t-Hf0.5Zr0.5O2:Mg (P42/nmc) with 3.12% Mg on the cation sublattice and 1.56% charge-compensating V_O on the O sublattice (epitaxially strained to the (001) plane of the polar phase at -3% biaxial strain, in its own lowest-energy orientation, single Zr16Hf15MgO63 SQS) was studied in r2SCAN+rVV10, where its effective coordination of Mg atoms equals 5.1, its average bond length of Mg equals 2.082 Å, its effective coordination of Hf atoms equals 6.6, its average bond length of Hf equals 2.120 Å, its effective coordination of Zr atoms equals 6.7 and its average bond length of Zr equals 2.138 Å.